Simulation summary

NaY₂FeO₆ (R3̄), +3% [0001] uniaxial strain
functional: mBJ
remark: doubtful
hole mass (harmonic mean over directions): 1.291 m_e